Computed values

Q: What does ωB97M-V//ωB97X-D3(BJ) give for the post-reaction complex for the gas-phase ligand metathesis TaBr<sub>5</sub> + Zn(C<sub>2</sub>H<sub>5</sub>)<sub>2</sub> → Ta(C<sub>2</sub>H<sub>5</sub>)Br<sub>4</sub> + Zn(C<sub>2</sub>H<sub>5</sub>)Br (singlet spin state) (remark: not checked against measurements)?
A: The enthalpy at 298 K with respect to the infinitely separated reactants is -123.1 kJ/mol.

Task: estimate the r2SCAN-D4//ωB97X-D3(BJ) result for the product complex of the gas-phase ligand exchange MoF6 + AlI3 → MoF5I + AlFI2 (singlet) (remark: not checked against measurements).
Answer: enthalpy at 298 K with respect to the infinitely separated reactants -74.2 kJ/mol

Task: estimate the ωB97M-V//ωB97X-D3(BJ) result for an intermediate in the gas-phase ligand-exchange reaction Rh(CH<sub>2</sub>CHCH<sub>2</sub>)<sub>3</sub> + BH<sub>3</sub> → RhH(CH<sub>2</sub>CHCH<sub>2</sub>)<sub>2</sub> + BH<sub>2</sub>CH<sub>2</sub>CHCH<sub>2</sub> (singlet, both breaking and forming bonds present) (remark: not checked against measurements).
Answer: enthalpy at 298 K with respect to the infinitely separated reactants -105.2 kJ/mol

Task: estimate the PBE0-D3(BJ)//ωB97X-D3(BJ) result for the encounter complex for gas-phase conversion of InCl<sub>3</sub> and Al(CH<sub>3</sub>)<sub>3</sub> into In(CH<sub>3</sub>)Cl<sub>2</sub> and Al(CH<sub>3</sub>)<sub>2</sub>Cl by ligand exchange (singlet spin state) (remark: not checked against measurements).
Answer: enthalpy at 298 K with respect to the infinitely separated reactants -45.9 kJ/mol

Q: What does PBE0-D3(BJ)//ωB97X-D3(BJ) give for an intermediate in the gas-phase ligand-exchange reaction Al(CH<sub>3</sub>)<sub>2</sub>Cl + BH<sub>3</sub> → AlH(CH<sub>3</sub>)Cl + BH<sub>2</sub>CH<sub>3</sub> (singlet, both breaking and forming bonds present) (remark: not checked against measurements)?
A: The enthalpy at 298 K with respect to the infinitely separated reactants is -139.2 kJ/mol.

Q: What does PW6B95-D3(BJ)//ωB97X-D3(BJ) give for the reactant complex of the gas-phase abstraction Ir(acac)(CO)2 + H → Ir(CH3C(O)CHC(CH2)O)(CO)2 + H2 (doublet; acac: acetylacetonate) (remark: not checked against measurements)?
A: The enthalpy at 298 K with respect to the infinitely separated reactants is -109.1 kJ/mol.

Q: What does r2SCAN-D4//ωB97X-D3(BJ) give for an intermediate of the gas-phase ligand exchange AlCl3 + Al(N(CH3)2)3 → Al(N(CH3)2)Cl2 + Al(N(CH3)2)2Cl (singlet, both breaking and forming bonds present) (remark: not checked against measurements)?
A: The enthalpy at 298 K with respect to the infinitely separated reactants is -204.1 kJ/mol.

Q: What does PW6B95-D3(BJ)//ωB97X-D3(BJ) give for the encounter complex for gas-phase conversion of Co(CH<sub>2</sub>CHCH<sub>2</sub>)(CO)<sub>3</sub> and BH<sub>3</sub> into CoH(CO)<sub>3</sub> and BH<sub>2</sub>CH<sub>2</sub>CHCH<sub>2</sub> by ligand exchange (singlet spin state) (remark: not checked against measurements)?
A: The enthalpy at 298 K with respect to the infinitely separated reactants is -60.5 kJ/mol.

Q: What does r2SCAN-D4//ωB97X-D3(BJ) give for the reactant complex of the gas-phase abstraction Rh(acac)3 + OH → Rh(CH3C(O)CHC(CH2)O)(acac)2 + H2O (doublet; acac: acetylacetonate) (remark: not checked against measurements)?
A: The enthalpy at 298 K with respect to the infinitely separated reactants is -57.0 kJ/mol.

Task: estimate the r2SCAN-D4//ωB97X-D3(BJ) result for the post-reaction complex for the gas-phase ligand metathesis GeCl<sub>4</sub> + Al(C<sub>2</sub>H<sub>5</sub>)<sub>3</sub> → GeCl<sub>3</sub>CH<sub>2</sub>CH<sub>3</sub> + Al(C<sub>2</sub>H<sub>5</sub>)<sub>2</sub>Cl (singlet spin state) (remark: not checked against measurements).
Answer: enthalpy at 298 K with respect to the infinitely separated reactants -179.4 kJ/mol

Q: What does r2SCAN-D4//ωB97X-D3(BJ) give for the reactant complex of the gas-phase abstraction Ni(EtCp)2 + OH → Ni(cyclo[C(CHCH3)CHCHCHCH])(EtCp) + H2O (total electron spin 1/2) (remark: not checked against measurements)?
A: The enthalpy at 298 K with respect to the infinitely separated reactants is -148.9 kJ/mol.

Q: What does PBE0-D3(BJ)//ωB97X-D3(BJ) give for the reactant complex of the gas-phase reaction CH3C(O)OH + SiH(NH2)3 → H2 + Si(NH2)3(OC(O)(CH3)) (singlet; second reactant: a molecular model of a hydride on nitride; surface modeled: silicon nitride) (remark: not checked against measurements)?
A: The enthalpy at 298 K with respect to the infinitely separated reactants is -48.8 kJ/mol.

Q: What does r2SCAN-D4//ωB97X-D3(BJ) give for the encounter complex for gas-phase conversion of AlH(CH<sub>3</sub>)<sub>2</sub> and Al(C<sub>2</sub>H<sub>5</sub>)<sub>3</sub> into AlH(C<sub>2</sub>H<sub>5</sub>)(CH<sub>3</sub>) and Al(C<sub>2</sub>H<sub>5</sub>)<sub>2</sub>(CH<sub>3</sub>) by ligand exchange (singlet spin state) (remark: not checked against measurements)?
A: The enthalpy at 298 K with respect to the infinitely separated reactants is -127.9 kJ/mol.

Task: estimate the PW6B95-D3(BJ)//ωB97X-D3(BJ) result for the reactant-side complex (gas-phase oxidative addition, Ni(PF<sub>3</sub>)<sub>3</sub> + Si<sub>2</sub>H<sub>6</sub> → Ni(SiH<sub>3</sub>)<sub>2</sub>(PF<sub>3</sub>)<sub>3</sub>) (singlet spin state) (remark: not checked against measurements).
Answer: enthalpy at 298 K with respect to the infinitely separated reactants -70.1 kJ/mol

Task: estimate the ωB97M-V//ωB97X-D3(BJ) result for the post-reaction complex for the gas-phase ligand metathesis NbF<sub>5</sub> + AlH(CH<sub>3</sub>)<sub>2</sub> → NbHF<sub>4</sub> + Al(CH<sub>3</sub>)<sub>2</sub>F (singlet spin state) (remark: not checked against measurements).
Answer: enthalpy at 298 K with respect to the infinitely separated reactants -157.4 kJ/mol

Q: What does ωB97M-V//ωB97X-D3(BJ) give for the WF<sub>6</sub>···SiH<sub>3</sub>N(CH<sub>3</sub>)<sub>2</sub> reactant complex on the gas-phase ligand-exchange pathway to W(N(CH<sub>3</sub>)<sub>2</sub>)F<sub>5</sub> + SiH<sub>3</sub>F (singlet spin state) (remark: not checked against measurements)?
A: The enthalpy at 298 K with respect to the infinitely separated reactants is -26.0 kJ/mol.

Q: What does PW6B95-D3(BJ)//ωB97X-D3(BJ) give for the post-reaction complex for the gas-phase ligand metathesis NbBr<sub>5</sub> + AlH<sub>3</sub> → NbHBr<sub>4</sub> + AlH<sub>2</sub>Br (singlet spin state) (remark: not checked against measurements)?
A: The enthalpy at 298 K with respect to the infinitely separated reactants is -180.6 kJ/mol.

Task: estimate the PBE0-D3(BJ)//ωB97X-D3(BJ) result for the encounter complex for gas-phase conversion of SiCl(CH<sub>3</sub>)<sub>3</sub> and AlH<sub>3</sub> into SiH(CH<sub>3</sub>)<sub>3</sub> and AlH<sub>2</sub>Cl by ligand exchange (singlet spin state) (remark: not checked against measurements).
Answer: enthalpy at 298 K with respect to the infinitely separated reactants -49.6 kJ/mol

Task: estimate the PW6B95-D3(BJ)//ωB97X-D3(BJ) result for the prereactive complex for Mo(CO)5(g) + Si(NH2)4(g) → MoH(NHSi(NH2)3)(CO)5(g) (singlet; second reactant: a molecular model of an amino group; surface modeled: silicon nitride) (remark: not checked against measurements).
Answer: enthalpy at 298 K with respect to the infinitely separated reactants -125.7 kJ/mol

Q: What does ωB97M-V//ωB97X-D3(BJ) give for the encounter complex for gas-phase conversion of ScCl<sub>3</sub> and SiH<sub>2</sub>I<sub>2</sub> into ScCl<sub>2</sub>I and SiH<sub>2</sub>ClI by ligand exchange (singlet spin state) (remark: not checked against measurements)?
A: The enthalpy at 298 K with respect to the infinitely separated reactants is -68.0 kJ/mol.

Task: estimate the ωB97M-V//ωB97X-D3(BJ) result for the reactant-side complex of the vapor-phase reaction between HCl and Si(O)(OSiH<sub>3</sub>)<sub>2</sub> that produces SiCl(OH)(OSiH<sub>3</sub>)<sub>2</sub> (singlet; second reactant: a molecular model of a silanone, which is an Si=O; surface modeled: silica) (remark: not checked against measurements).
Answer: enthalpy at 298 K with respect to the infinitely separated reactants -39.0 kJ/mol

Task: estimate the PBE0-D3(BJ)//ωB97X-D3(BJ) result for the pre-reactive complex of the abstraction TaF<sub>5</sub> + SiCl<sub>3</sub> → TaF<sub>4</sub> + SiCl<sub>3</sub>F in the gas phase (total electron spin 1/2) (remark: not checked against measurements; strong spin-orbit coupling is left out).
Answer: enthalpy at 298 K with respect to the infinitely separated reactants -19.3 kJ/mol

Q: What does r2SCAN-D4//ωB97X-D3(BJ) give for the product complex of the gas-phase protolysis Mo(CH2CHCH2)Cp(CO)2 + N2H4 → Mo(CH2CHCH2)(NH2NH)(CO)2 + CpH (singlet spin state) (remark: not checked against measurements)?
A: The enthalpy at 298 K with respect to the infinitely separated reactants is 75.8 kJ/mol.

Task: estimate the PW6B95-D3(BJ)//ωB97X-D3(BJ) result for the post-reaction complex for the gas-phase ligand metathesis Ir(CH<sub>2</sub>CHCH<sub>2</sub>)(CO)<sub>3</sub> + Si<sub>2</sub>H<sub>6</sub> → IrH(CO)<sub>3</sub> + CH<sub>2</sub>CHCH<sub>2</sub>SiH<sub>2</sub>SiH<sub>3</sub> (singlet spin state) (remark: not checked against measurements).
Answer: enthalpy at 298 K with respect to the infinitely separated reactants -63.3 kJ/mol

Task: estimate the PW6B95-D3(BJ)//ωB97X-D3(BJ) result for the reactant complex of the gas-phase ligand exchange Rh(CH2CHCH2)(CO)2 + AlH3 → RhH(CO)2 + AlH2(CH2CHCH2) (singlet) (remark: not checked against measurements).
Answer: enthalpy at 298 K with respect to the infinitely separated reactants -67.4 kJ/mol

Task: estimate the r2SCAN-D4//ωB97X-D3(BJ) result for the reactant complex of the gas-phase oxygen transfer CuCl + N2O → CuOCl + N2 (singlet spin state) (remark: not checked against measurements).
Answer: enthalpy at 298 K with respect to the infinitely separated reactants -129.0 kJ/mol

Task: estimate the PW6B95-D3(BJ)//ωB97X-D3(BJ) result for the reactant complex of the gas-phase reaction HfCpCl3 + SiF(OSiH3)3 → HfCl3F + Si(OSiH3)3(cyclo[CHCHCHCHCH]) (singlet; second reactant: a molecular model of a fluoride; surface modeled: silica) (remark: not checked against measurements).
Answer: enthalpy at 298 K with respect to the infinitely separated reactants -36.9 kJ/mol

Q: What does ωB97M-V//ωB97X-D3(BJ) give for the reactant complex of the gas-phase ligand exchange Pt(CH3)2(cod) + AlCl3 → Pt(CH3)(cod)Cl + Al(CH3)Cl2 (singlet; cod: 1,5-cyclooctadiene) (remark: not checked against measurements)?
A: The enthalpy at 298 K with respect to the infinitely separated reactants is -104.5 kJ/mol.

Task: estimate the r2SCAN-D4//ωB97X-D3(BJ) (ωB97X-V for some structures) result for the post-reaction complex for the gas-phase ligand metathesis WOF<sub>4</sub> + Al(CH<sub>3</sub>)<sub>3</sub> → WO(CH<sub>3</sub>)F<sub>3</sub> + Al(CH<sub>3</sub>)<sub>2</sub>F (singlet spin state) (remark: not checked against measurements).
Answer: enthalpy at 298 K with respect to the infinitely separated reactants -178.9 kJ/mol

Q: What does PW6B95-D3(BJ)//ωB97X-D3(BJ) give for the pre-reactive complex in the gas-phase insertion reaction of CuCl with SiF<sub>2</sub> to give Cu(SiClF<sub>2</sub>) (singlet spin state) (remark: not checked against measurements)?
A: The enthalpy at 298 K with respect to the infinitely separated reactants is -138.3 kJ/mol.

Q: What does PBE0-D3(BJ)//ωB97X-D3(BJ) give for the reactant complex of the gas-phase ligand exchange ScCp3 + Al(CH3)3 → Sc(CH3)Cp2 + Al(CH3)2Cp (singlet spin state) (remark: not checked against measurements)?
A: The enthalpy at 298 K with respect to the infinitely separated reactants is -40.5 kJ/mol.

Q: What does r2SCAN-D4//ωB97X-D3(BJ) give for the entrance-channel complex of the gas-phase WF<sub>6</sub> + N<sub>2</sub>H<sub>4</sub> → W(NH<sub>2</sub>NH)F<sub>5</sub> + HF protolysis (singlet spin state) (remark: not checked against measurements)?
A: The enthalpy at 298 K with respect to the infinitely separated reactants is -68.9 kJ/mol.